1. Zn3Se2Te in P3m1, no. 156: PBEsol electron effective mass 0.09 m0
2. Zr4S7Te in R3m: r²SCAN electron effective mass 0.28 m0
3. HfSn2GeO8 in Imm2: LAK electron effective mass 0.29 m0
4. Bi2ScSbS6 in P1, no. 1: r²SCAN (remark: doubtful) electron effective mass 0.70 m0
5. SnAlAgTe2S2 in C2, no. 5: r²SCAN (remark: doubtful) electron effective mass 0.35 m0
6. PbAg2GeCl6 in R3, no. 146: EV93 electron effective mass 1.04 m0
7. Pb2Cs2I3Cl2Br in Amm2, no. 38: r²SCAN electron effective mass 0.21 m0
8. HgNa2Te2 in I4/mmm, no. 139: r2SCAN+D3(BJ) electron effective mass 0.28 m0
9. Ba3S2Te in P-3m1: r²SCAN electron effective mass 0.43 m0
10. InAl3GaBAs6 in Cm, no. 8: LDA (remark: doubtful: the gap is so narrow that the bands may be inverted) electron effective mass 0.08 m0
11. Ta2Lu4ScYO14 in C2/m, no. 12: HSE06 electron effective mass 1.07 m0
12. AlAgSe2O8 in C2/m, no. 12: r²SCAN electron effective mass 0.46 m0
13. TaKN2 in I-42d, no. 122: MN12-L electron effective mass 0.55 m0
14. Ga4CdSb4Te in R3m, no. 160: r²SCAN electron effective mass 0.02 m0
15. RhScLi2O4 in P2/m, no. 10: WC (remark: doubtful) electron effective mass 1.17 m0
16. AgRbSe in P6_3/mmc, no. 194: SCAN electron effective mass 0.08 m0
17. SnSiO4 in C222_1, no. 20: r²SCAN electron effective mass 0.54 m0
18. Cu2ThBr6 in P-31m: rVV10 electron effective mass 0.34 m0
19. PdRbCsH4 in P-4n2, no. 118: optB86b-vdW electron effective mass 1.09 m0
20. NbTa5N10 in Amm2, no. 38: PBEsol (remark: doubtful) electron effective mass 0.39 m0
21. Zn3Cd3SeTe5 in P3m1, no. 156: PBEsol (remark: doubtful: the gap is so narrow that the bands may be inverted) electron effective mass 0.07 m0
22. Ga2Rb2Br5Cl in P1, no. 1: LDA electron effective mass 0.71 m0
23. ScYLi2Se2S2 in P2/m, no. 10: PBEsol (remark: doubtful) electron effective mass 0.46 m0
24. Rb4STe in R-3m, no. 166: TASK electron effective mass 0.40 m0